Computed values

Compound & Space group & Case & Theory & Remark & Result \\
\hline
Mg2Ga2Se4S & P-3m1 & - & r2SCAN and r2SCAN+rVV10 & - & high-frequency dielectric constant 5.98; ionic contribution to the dielectric constant 4.79; n 2.45; Δn 0.044; electronic zero-frequency reflectivity R(0) 0.176; electronic dipole polarizability 30.2 Å³ per formula unit \\
orthorhombic Ca$_3$TaN$_3$ & #63 & - & r²SCAN & - & Ca root mean square displacement (1D RMSD) at 298 K 0.085 angstrom; Ta root mean square displacement (1D RMSD) at 298 K 0.065 angstrom; N root mean square displacement (1D RMSD) at 298 K 0.091 angstrom \\
triclinic Nb$_3$S$_5$ & #1 & p-type carriers & r2SCAN + spin-orbit coupling & The undoped crystal's own electrons and holes change the coefficient by 10 μV/K or more up to 10²⁰ per cm³ at 300 K, up to 10²⁰ at 600 K and up to 10²⁰ at 900 K, and the second set's often at heavier doping and lower temperature too. Those values hang on the overlap, and on giving electrons and holes the same relaxation time. r2SCAN can close a real gap. HSE06 gives these bands no gap & S at carrier concentration 1e+18 cm⁻³ and T = 900 K 77 μV/K; S at carrier concentration 1e+19 cm⁻³ and T = 900 K 77 μV/K; S at carrier concentration 1e+20 cm⁻³ and T = 900 K 78 μV/K; S at carrier concentration 1e+21 cm⁻³ and T = 900 K 55 μV/K \\
tetragonal BiThTe & #129 & - & r2SCAN+rVV10 & - & N(E$_F$) including spin-orbit coupling 0.49 per eV per atom \\
tetragonal LaOTeSe$_2$ & #129 & - & r²SCAN & - & u$_{rms}$,∥c(La, 298 K) 0.103 angstrom; La RMS displacement ⊥ c at 298 K 0.077 angstrom; u$_{rms}$,∥c(O, 298 K) 0.107 angstrom; O RMS displacement ⊥ c at 298 K 0.083 angstrom; u$_{rms}$,∥c(Te, 298 K) 0.100 angstrom; Te RMS displacement ⊥ c at 298 K 0.099 angstrom \\
triclinic CaAsO$_3$ & #2 & p-type carriers & r2SCAN + spin-orbit coupling & - & S at carrier concentration 1e+18 cm⁻³ and T = 900 K 785 μV/K; S at carrier concentration 1e+19 cm⁻³ and T = 900 K 586 μV/K; S at carrier concentration 1e+20 cm⁻³ and T = 900 K 388 μV/K; S at carrier concentration 1e+21 cm⁻³ and T = 900 K 188 μV/K \\
orthorhombic calcium orthostannate (Ca$_2$SnO$_4$) & #55 & electron transport & HSE06 + spin-orbit coupling & - & S at carrier concentration 1e+18 cm⁻³ and T = 300 K -371 μV/K; S at carrier concentration 1e+19 cm⁻³ and T = 300 K -183 μV/K; S at carrier concentration 1e+20 cm⁻³ and T = 300 K -54 μV/K \\
BaSrAs6 & Cm & electrons & r2SCAN + spin-orbit coupling & The undoped crystal's own electrons and holes change the coefficient by 10 μV/K or more up to 10²⁰ per cm³ at 300 K, up to 10²⁰ at 600 K and up to 10²⁰ at 900 K, and the second set's often at heavier doping and lower temperature too. Those values, of which some even have their sign reversed, hang on the overlap, and on giving electrons and holes the same relaxation time. r2SCAN can close a real gap. HSE06 gives these bands a gap of 0.03 eV & (PF/τ)_max (300 K) 10 ×10¹⁰ W/(m K² s); (PF/τ)_max (600 K) 31 ×10¹⁰ W/(m K² s); (PF/τ)_max (900 K) 53 ×10¹⁰ W/(m K² s) \\
SiO2 & I-43m & - & r²SCAN & signs depend on the cell's orientation & e14 coefficient 0.10 C/m2 \\
tetragonal AgCd$_2$GaSe$_4$ & #121 & - & r2SCAN+rVV10 & - & Ag root mean square displacement (1D RMSD) at 298 K 0.185 angstrom; Cd root mean square displacement (1D RMSD) at 298 K 0.148 angstrom; Ga root mean square displacement (1D RMSD) at 298 K 0.117 angstrom; Se root mean square displacement (1D RMSD) at 298 K 0.127 angstrom \\
monoclinic ordered PbZr$_{0.5}$Ti$_{0.5}$O$_3$ & #8 & - & r²SCAN & - & maximum harvesting FOM (e$_{31}$,f)²/(ε_0ε_r) 84.9 GPa \\
hexagonal Sc$_3$Sb$_2$Te & #194 & - & r²SCAN & - & intraband plasma frequency Ω$_p$ 2.7 eV; rms Fermi velocity √⟨v_F²⟩ 0.46 ×10⁶ m/s; logarithmic average phonon frequency ω$_{log}$ 18 meV; root-mean-square phonon energy ħω_2 weighted by electron–phonon coupling 21 meV; product λ⟨ω²⟩ of electron-phonon coupling strength and mean-square phonon energy 64 meV²; phonon energy at which the cumulative electron-phonon coupling λ(ω) reaches half its total 23 meV \\
monoclinic ordered AuBSe$_{0.5}$S$_{1.5}$ & #5 & electron transport & r2SCAN + spin-orbit coupling & - & S at carrier concentration 1e+18 cm⁻³ and T = 900 K -559 μV/K; S at carrier concentration 1e+19 cm⁻³ and T = 900 K -367 μV/K; S at carrier concentration 1e+20 cm⁻³ and T = 900 K -219 μV/K; S at carrier concentration 1e+21 cm⁻³ and T = 900 K -137 μV/K \\
monoclinic AgCuO$_2$ & #12 & - & r2SCAN + spin-orbit coupling & The undoped crystal's own electrons and holes change the coefficient by 10 μV/K or more up to 10²⁰ per cm³ at 300 K, up to 10²¹ at 600 K and up to 10²¹ at 900 K, and the second set's often at heavier doping and lower temperature too. Those values, of which some even have their sign reversed, hang on the overlap, and on giving electrons and holes the same relaxation time. r2SCAN can close a real gap. HSE06 gives these bands a gap of 0.83 eV & undoped Seebeck coefficient along the third-best conducting direction at room temperature 90 μV/K; undoped Seebeck coefficient along the third-best conducting direction at 600 K 65 μV/K; undoped Seebeck coefficient along the third-best conducting direction at 900 K 47 μV/K \\
tetragonal Mg$_7$NiO$_8$ & #123 & - & r2SCAN+U & - & magnetization M 0.0 Bohr magnetons per atom \\
monoclinic Sr$_2$Te$_3$O$_8$ & #15 & electron transport & HSE06 + spin-orbit coupling & - & S at carrier concentration 1e+18 cm⁻³ and T = 900 K -732 μV/K; S at carrier concentration 1e+19 cm⁻³ and T = 900 K -534 μV/K; S at carrier concentration 1e+20 cm⁻³ and T = 900 K -335 μV/K; S at carrier concentration 1e+21 cm⁻³ and T = 900 K -139 μV/K \\